First-principles data

α-cristobalite SiO2(101) with 4.9 single silanols per nm², O atom (in C2H6O2Si; bonded to C and Si; accepting an H bond from O; one of 2 alike) of the adsorbed product of the step O-Si(nPr)(OMe)2* + H → O-Si(OMe)2* + C3H8 (earlier: Si(nPr)(OMe)3 binds at O-H and loses OMe as MeOH), coverage 0.61 per nm²; PBEsol ΔSCF on r2SCAN+rVV10 geometries (remark: its lab check passed, but had no case like this; the product may have lower forms); O 1s core ionization energy (relative to the vacuum level of the surface with no adsorbate, calibrated using one experimental peak) 538.55 eV; O 1s CLS relative to the substrate component 0.61 eV